Calculated properties

When a single gas-phase pair of neutral He and W atoms (lowest electronic state found, head-on collision, by centre-of-mass energy) is calculated with scalar-relativistic r2SCAN (remark: not checked against measurements), the classical turning point at 300 eV is 0.4719 Å, the classical turning point at 1000 eV is 0.2977 Å and the classical turning point at 3000 eV is 0.183 Å.
We ran scalar-relativistic MP2 on a single gas-phase pair of neutral N and Re atoms (lowest electronic state found, head-on collision, by centre-of-mass energy) (remark: not checked against measurements) and found that its classical turning point at 300 eV is 0.661 Å, its classical turning point at 1000 eV is 0.4608 Å and its classical turning point at 3000 eV is 0.3111 Å.
We ran scalar-relativistic PBE0 on a single gas-phase pair of neutral Pd and Ba atoms (lowest electronic state found, head-on collision, by centre-of-mass energy) (remark: not checked against measurements) and found that its classical turning point at 1 eV is 1.900 Å, its classical turning point at 3 eV is 1.822 Å, its classical turning point at 10 eV is 1.663 Å, its classical turning point at 30 eV is 1.462 Å, its classical turning point at 100 eV is 1.210 Å and its classical turning point at 300 eV is 0.979 Å.
When a single gas-phase pair of neutral F and Co atoms (lowest electronic state found, head-on collision, by centre-of-mass energy) is calculated with scalar-relativistic LDA (remark: not checked against measurements), the classical turning point at 1000 eV is 0.3926 Å and the classical turning point at 3000 eV is 0.2483 Å.